r2SCAN meta-GGA run on Na3AgSn2O6 in C2/m finished: ΔE_hull = 40 meV per atom, E_coh per atom = 4.13 eV atom⁻¹, mass per unit volume = 5.68 g/cc, SOC-corrected formation energy = -1.651 eV atom⁻¹